First-principles data

At the DFT-r2SCAN level, the (100) surface of monoclinic Y8RuCu2 intermetallic (space group C2/m, #12) (8.1 Å film) shows an average distance from each atom to its closest neighbor of 2.734 angstrom, a distance between the top and bottom atomic planes of the slab of 6.535 angstrom and a shortest nearest-neighbor distance of 2.648 angstrom.

According to DFT-r2SCAN, Ti3Ge (space group Cmcm) has an a of 6.088 angstrom, a b-axis lattice constant of 9.203 angstrom, a cell parameter along the c axis of 4.562 angstrom, a calculated density of 5.620 g/cc, an average distance from each atom to its closest neighbor of 2.692 angstrom and a shortest nearest-neighbor distance of 2.685 angstrom.

At the MACE-MPA-0 (machine-learned potential) level, a substitutional S impurity at the O site (S(O)) (site 4 of 4) in orthorhombic SnAl4O7 (tin aluminum oxide) (space group Pmn2_1, #31) (1 in 28) shows a ΔE_sub of 4.10 eV.

According to DFT-HSE06, the (11-20) surface of Mg2PbF6 (space group P-31m) (10.6 Å film) has a computed lowest direct bandgap of 6.700 eV.

According to r2SCAN+rVV10, a substitutional Cr impurity at the Mo site (Cr(Mo)) (15-fold site) in orthorhombic Mo3NiB3 (molybdenum nickel boride) (space group Cmcm, #63) (1 in 18) has a ΔE_sub of 0.64 eV.

At the DFT-PBEsol level, a substitutional As impurity at the S site (As(S)) in monoclinic Li2PbSnS2Se2 (space group C2, #5) (1 in 8) shows a total spin moment per cell of 1 μB and a highest spin moment of any atom of 0.328 μB.

According to DFT-r2SCAN, orthorhombic Nb2CN (space group Imm2, #44) has a calculated density of 7.869 g/cc, an average distance from each atom to its closest neighbor of 2.228 angstrom, an a of 3.003 angstrom, a b-axis lattice constant of 5.721 angstrom, a cell parameter along the c axis of 5.203 angstrom and an average bond length from N to its 6 closest atoms of 2.249 angstrom.

According to DFT-r2SCAN, a substitutional Pd impurity at the Cu site (Pd(Cu)) (site 6 of 6) in monoclinic Cu11Sb3 (copper antimonide) (space group Pm, #6) (1 in 22) has an a of 4.813 angstrom, a b-axis lattice constant of 4.288 angstrom, a cell parameter along the c axis of 9.876 angstrom, an average distance from the dopant site to its 12 nearest neighbors of 2.719 angstrom and a relative change in mean atomic volume of 0.761 %.

According to r2SCAN+SOC, the (101) surface of tetragonal PdZnIn4 intermetallic (space group P4/mmm, #123) (11.1 Å film) (remark: doubtful: it includes the strain energy of another functional's geometry) has a specific surface energy of 0.71 J/m².

According to HISS+SOC, a (11-20) surface slab of Cs3K2AuAs2 (cesium potassium gold arsenide) (about 9 Å thick (on the ordered crystal's own axes), with Ag for the outermost Au) has an electron affinity of 1.89 eV.

According to DFT-PBEsol, a substitutional Ge impurity at the P site (Ge(P)) in orthorhombic AlB4N3P2 (space group Imm2, #44) (1 in 10) has a ΔE_sub of 3.19 eV.

According to DFT-HSE06, a neutral vacant Pt site (Va(Pt)) in tetragonal RuPt4 intermetallic (space group I4/m, #87) (30-atom cell) has a near-Fermi-level density of states (DOS, window half-width ≈ 0.4 eV) of 0.861 states/eV per atom.

According to PET-MAD-S 1.6 (machine-learned potential), rhombohedral RbYTlInI6 (space group R3, #146) has a compression modulus of 10 GPa.

According to r2SCAN+D4, monoclinic Rb2CaZn2Se4 (rubidium calcium zinc selenide) (space group C2/m, #12) (remark: doubtful) has a hole effective mass mh* harmonically averaged over directions of 0.827 m₀.

At the DFT-PBEsol level, the (001) surface of tetragonal Pt8Te (platinum telluride) (space group I4/mmm, #139) (4.0 Å film) (remark: doubtful) shows a near-Fermi-level density of states (DOS, window half-width ≈ 0.2 eV) of 1.309 states/eV per atom.

At the DFT-PBEsol level, a neutral Sc vacancy (site 2 of 2) in Sc2SeS (space group R3m) (52-atom cell) (remark: doubtful: the average over energy may be far from the value at the Fermi level itself, and can even change the other way) shows a near-Fermi-level density of states (DOS, window half-width ≈ 0.4 eV) of 0.335 states/eV per atom.